Computed values

amorphous In-Ga oxide (In:Ga = 1:5), Ga atom (bonded to 4 O; 2.70 Å from the defect) at an O vacancy (charge 0; the missing O was bonded to 1 In and 2 Ga; nearest metals Ga at 1.4 Å, In at 2.0 Å, Ga at 2.7 Å, Ga at 2.9 Å and Ga at 3.3 Å) by r²SCAN (remark: not checked against measurements; a learned potential made the glass; with the core hole its sign may differ) => Ga 1s binding energy shift in the initial-state approximation, relative to the Ga mean in the pristine film 0.26 eV, initial-state gallium 1s core-electron binding energy minus that of the same atom without the defect 0.37 eV
a-GaZnO (Ga:Zn = 5:1), Ga atom (bonded to 4 O; to 5 O without the defect; 2.34 Å from the defect) at an O vacancy (charge +2; the missing O was bonded to 4 Ga; nearest metals Ga at 2.0 Å, Ga at 2.1 Å, Ga at 2.3 Å, Ga at 2.4 Å and Ga at 3.6 Å) by r²SCAN (remark: not checked against measurements; a learned potential made the glass; without the cell's charged background, about 0.2 eV higher per unit of positive charge; with the core hole its sign may differ) => Ga 1s binding energy shift in the initial-state approximation, relative to the Ga mean in the pristine film 0.47 eV, initial-state gallium 1s core-electron binding energy minus that of the same atom without the defect 0.28 eV